First-principles data

K2CaCl4 in C2/m, -1% biaxial strain in the (010) plane by hybrid DFT (HSE06) -> calculated band gap 6.50 eV
La$_{2}$TeTl in No. 63 by PET-MAD-S 1.6 (machine-learned potential) -> lowest optical phonon at the zone centre (negative if imaginary) 34.25 cm⁻¹
Br$_{2}$I$_{2}$In$_{2}$Sn in No. 12 by DFT (PBEsol) (remark: doubtful) -> static dielectric constant 33.1
InS$_{3}$Sb in No. 161 by DFT (PBEsol) (remark: doubtful) -> static dielectric constant 35.5